Computed values

S on Rh's site in Rh [Fm-3m] was studied in DFT (r2SCAN) (remark: not checked against measurements), where its formation energy relative to that of S's most stable site equals 0.00 eV.
Within r2SCAN+rVV10, a freestanding (010)-oriented ZrO$_{2}$ thin film 6 cation layers thick, cut from the ferroelectric orthorhombic Pca2_1 phase ([001] polar axis, nitrogen replacing surface oxygen, 1 × (2 N for 3 O) per face per 27 Å²) (remark: not checked against measurements) is found to have a surface energy (mean of both faces, relative to the crystal and free NH3 and H2O at 0 K) of 5.10 J/m², an energy relative to the bulk monoclinic (P21/c) phase and free NH3 and H2O at 0 K of 1456.7 meV per cation, an energy of the crystal that it was cut from relative to the bulk monoclinic (P21/c) phase of 34.8 meV per cation, an energy change from the bare film (per 3 O replaced by 2 N, taking up NH3 and giving off H2O, negative if favorable) of 5.029 eV, a magnitude of the difference between its faces' vacuum levels of 0.00 eV and a change in ionisation energy from the bare film (from the bulk band edge, mean of both faces) of -1.63 eV.
An O atom (bonded to 1 In and 2 Zn; 3.49 Å from the defect) at interstitial H (charge -1; as a hydroxyl; nearest metals Zn at 2.5 Å, Zn at 2.6 Å, Zn at 2.7 Å, In at 2.8 Å and Zn at 3.0 Å) in amorphous In-Zn oxide (In:Zn = 1:1) was studied in HSE06 on r2SCAN geometries (remark: such values missed their lab check; a learned potential made the glass; it may ionize in a larger cell; metals trap two of the electrons, and in HSE06 such forms are almost never as stable as charge +1; includes a lasting rearrangement of the glass), where its quadrupole coupling C_Q of ¹⁷O equals 5.79 MHz.
C in-diffusion at Si-terminated IrSi(011) (axes b < a < c, 1.3 C atoms/nm², from its most stable site up to 2.15 Å deep to that 2.15 to 4.3 Å deep) was studied in rev-vdW-DF2 + harmonic transition-state theory (remark: not checked against measurements; a whole plane shifted sideways, so it may depend on the slab's size), where its log10 of the rate constant in s⁻¹ (200 °C) equals -2.6, its log10 of the rate constant in s⁻¹ (300 °C) equals 0.1 and its log10 of the rate constant in s⁻¹ (400 °C) equals 2.0.
Cleavage along a (111) plane doped with In at Al sites in cubic aluminum (Al) [Fm$\bar{3}$m, #225] (Γ_In = 3.63 nm⁻² (1 per 4 primitive 2D cells), cell charge q = 0, cleaved between atomic planes spaced by 2.30 Å) was studied in RPBE on rescaled r2SCAN geometries (remark: the same calculation in r2SCAN missed its lab check), where its change in the relaxed work of separation per In atom (its segregation energy from the crystal to the new surface, negative if it embrittles) equals -0.94 eV and its relative change in the relaxed work of separation (from the pure crystal's) equals -34.6 %.
Within r2SCAN+rVV10, the band of the bend of NH bonded to two Si (2 modes per cell) at the reacting site before the step N-H* + SiH2I2 → N-SiH2I* + HI on β-Si$_{3}$N$_{4}$(0001) with 6.0 NH$_{2}$/nm² and 6.0 NH/nm² (cell area 1.5 nm²) (remark: not checked against measurements) is found to have an infrared intensity (per cell, field normal to the surface) of 20 km/mol.
the gas-phase dissociative electron attachment e⁻ + SnCl2(OtBu) → SnCl2⁻ + OtBu was studied in B2GP-PLYP-D3(BJ)//ωB97X-D3(BJ) (remark: not checked against measurements), where its thermochemical threshold energy at 0 K equals -0.10 eV.
Within hybrid DFT (HSE06), substitutional defect F_Se in an unsupported 1T-HfSe$_{2}$ sheet one monolayer thick is found to have a most stable charge with Fermi level in mid gap of 1 e, a highest stable charge of 1 e and a lowest stable charge of 0.00 e.